r²SCAN+rVV10 run on N3≡Ga• dangling bond near the SiO2/GaN polar-face interfaces, 0.7 Å into the GaN from interface 1, the Ga face, (0001), of GaN against SiO2, total charge 0, reaction: among the atoms of Ga-H + HF, a step that breaks Ga-H and F-H and forms Ga-F, Ga-H and H-H (remark: one path at one site in one model; an end point may not be fully relaxed; the path dips below its end; not checked against measurements) finished: FS energy vs. lone neutral passivated center and HF(g) = -0.87 eV